CuAu-I ordered As<sub>2</sub>GaIn by optB88-vdW → C<sub>44</sub> 36.40 GPa, VRH Poisson's ratio 0.270, theoretical Vickers hardness (H<sub>v</sub>, empirical model) 4.344 GPa, isotropic aggregate V<sub>P</sub> 4.206 km/s, S-wave velocity of the polycrystalline material 2.361 km/s, Debye temperature Θ<sub>D</sub> from the average sound velocity 261.1 K
RuFe3C4 (R3) by PET-OMat-S (machine-learned potential) → C<sub>44</sub> 100.8 GPa, VRH Poisson's ratio 0.259, isotropic aggregate V<sub>P</sub> 6.936 km/s, S-wave velocity of the polycrystalline material 3.956 km/s, Debye temperature Θ<sub>D</sub> from the average sound velocity 632.4 K
AuCuSn<sub>2</sub> intermetallic (R3, rhombohedral) by PET-OMAD-S (machine-learned potential) → C<sub>44</sub> 30.65 GPa, VRH Poisson's ratio 0.363, isotropic aggregate V<sub>P</sub> 3.435 km/s, S-wave velocity of the polycrystalline material 1.591 km/s, Debye temperature Θ<sub>D</sub> from the average sound velocity 195.1 K
indium gallium sulfide InGaS<sub>2</sub> (P-3m1, trigonal) by PET-OMAD-S+D3(BJ) (machine-learned potential) → C<sub>44</sub> 11.90 GPa, VRH Poisson's ratio 0.281
RuCoSn<sub>2</sub> intermetallic (P6/mmm, hexagonal) by MACE-MPA-0 (machine-learned potential) → C<sub>44</sub> 58.02 GPa
In<sub>4</sub>SSe<sub>2</sub>Te (P3m1, trigonal) by SevenNet-l3i5+D3(BJ) (machine-learned potential) → C<sub>44</sub> 7.29 GPa
RuNb3O8 (R-3) by SevenNet-0 (machine-learned potential) → C<sub>44</sub> 62.04 GPa, VRH Poisson's ratio 0.367, isotropic aggregate V<sub>P</sub> 6.933 km/s, S-wave velocity of the polycrystalline material 3.179 km/s, Debye temperature Θ<sub>D</sub> from the average sound velocity 481.1 K
CsCl-type MgRh (Pm-3m, cubic) by PBE → C<sub>44</sub> 73.87 GPa
purple plague (Al<sub>2</sub>Au) (Fm-3m, cubic) by PBEsol → C<sub>44</sub> 52.53 GPa, direction-averaged ω<sub>p</sub> 7.606 eV, (ρλ)_avg over directions 10.19 10⁻¹⁶ Ω m², VRH Poisson's ratio 0.339, isotropic aggregate V<sub>P</sub> 4.714 km/s, S-wave velocity of the polycrystalline material 2.326 km/s
CsBr (Pm-3m), on the lattice of TlBr by r²SCAN → C<sub>44</sub> 29.66 GPa, VRH Poisson's ratio 0.299, isotropic aggregate V<sub>P</sub> 3.671 km/s, S-wave velocity of the polycrystalline material 1.966 km/s, Debye temperature Θ<sub>D</sub> from the average sound velocity 206.1 K [measured: unstrained CsBr (CsCl structure, Pm-3m): longitudinal speed of sound = 2.464 km/s (polycrystal, derived from elastic constants and density, VRH average); unstrained CsBr (CsCl type, Pm-3m): transverse speed of sound = 1.413 km/s (single crystal, 286 K, Hill average of single-crystal constants, ultrasonic pulse), Debye temperature = 137.2 K (single crystal, 286 K, from elastic constants, Hill average of single-crystal constants, ultrasonic pulse); unstrained CsBr (cubic, Pm-3m): Poisson's ratio = 0.26 (polycrystal, 293 K)]
scandium bismuth indium oxide ScBi<sub>2</sub>InO<sub>6</sub> (R-3, rhombohedral) by MACE-MPA-0 (machine-learned potential) → C<sub>44</sub> 38.36 GPa, VRH Poisson's ratio 0.264, isotropic aggregate V<sub>P</sub> 4.610 km/s, S-wave velocity of the polycrystalline material 2.609 km/s, Debye temperature Θ<sub>D</sub> from the average sound velocity 350.6 K
yttrium indium gallium oxide YInGa<sub>2</sub>O<sub>6</sub> (R3, rhombohedral) by MACE-MPA-0 (machine-learned potential) → C<sub>44</sub> 57.10 GPa, VRH Poisson's ratio 0.304, isotropic aggregate V<sub>P</sub> 5.960 km/s, S-wave velocity of the polycrystalline material 3.163 km/s, Debye temperature Θ<sub>D</sub> from the average sound velocity 463.3 K
BInPSb (R3m, rhombohedral), at 3 GPa by MACE-MPA-0 (machine-learned potential) → C<sub>44</sub> 21.62 GPa, VRH Poisson's ratio 0.344, isotropic aggregate V<sub>P</sub> 4.802 km/s, S-wave velocity of the polycrystalline material 2.340 km/s, Debye temperature Θ<sub>D</sub> from the average sound velocity 281.8 K
PdS (P42/mmc) by PET-OMat-S (machine-learned potential) → C<sub>44</sub> 17.00 GPa, VRH Poisson's ratio 0.399, isotropic aggregate V<sub>P</sub> 4.540 km/s, S-wave velocity of the polycrystalline material 1.861 km/s, Debye temperature Θ<sub>D</sub> from the average sound velocity 233.8 K
molybdenum platinum silicide MoPtSi (F-43m, cubic) by PBEsol → C<sub>44</sub> 12.11 GPa, VRH Poisson's ratio 0.477, isotropic aggregate V<sub>P</sub> 4.590 km/s, S-wave velocity of the polycrystalline material 0.971 km/s, Debye temperature Θ<sub>D</sub> from the average sound velocity 128.4 K
cubic antiperovskite Ca<sub>3</sub>NP by LDA → C<sub>44</sub> 51.05 GPa, VRH Poisson's ratio 0.181, isotropic aggregate V<sub>P</sub> 7.440 km/s, S-wave velocity of the polycrystalline material 4.642 km/s, Debye temperature Θ<sub>D</sub> from the average sound velocity 563.8 K
chalcopyrite CdSnAs2 (I-42d) by r²SCAN → C<sub>44</sub> 35.11 GPa, VRH Poisson's ratio 0.299, isotropic aggregate V<sub>P</sub> 4.014 km/s, S-wave velocity of the polycrystalline material 2.148 km/s, Debye temperature Θ<sub>D</sub> from the average sound velocity 234.1 K [measured: transverse speed of sound = 2.06 km/s, Debye temperature = 223 K (from elastic constants)]
InAlPSb (P-4m2) by PBEsol → C<sub>44</sub> 36.76 GPa
hafnium titanium niobium nitride HfTiNbN<sub>3</sub> (P3m1, trigonal) by SevenNet-l3i5 (machine-learned potential) → C<sub>44</sub> 135.6 GPa, VRH Poisson's ratio 0.318, isotropic aggregate V<sub>P</sub> 6.362 km/s, S-wave velocity of the polycrystalline material 3.287 km/s, Debye temperature Θ<sub>D</sub> from the average sound velocity 494.3 K
sodium gold oxide Na<sub>3</sub>AuO (Pm-3m, cubic) by PBEsol → C<sub>44</sub> 19.46 GPa, VRH Poisson's ratio 0.239, isotropic aggregate V<sub>P</sub> 3.568 km/s, S-wave velocity of the polycrystalline material 2.089 km/s, Debye temperature Θ<sub>D</sub> from the average sound velocity 259.5 K
Pt4Au3 (R3m) by EAM (force field) → C<sub>44</sub> 27.75 GPa
calcium aluminum hafnium oxide CaAl<sub>2</sub>HfO<sub>6</sub> (P4/mmm, tetragonal) by MACE-MPA-0+D3(BJ) (machine-learned potential) → C<sub>44</sub> 127.8 GPa, VRH Poisson's ratio 0.241, isotropic aggregate V<sub>P</sub> 7.652 km/s, S-wave velocity of the polycrystalline material 4.468 km/s, Debye temperature Θ<sub>D</sub> from the average sound velocity 690.2 K
YbCrMnBi2 (P3m1) by PET-OMat-S (machine-learned potential) (remark: doubtful: it relaxed to a cell whose proportions differ from the given one's by over 8%) → C<sub>44</sub> 12.29 GPa
GeNiPtSi (P4mm, tetragonal) by PET-OMat-S (machine-learned potential) → C<sub>44</sub> 59.33 GPa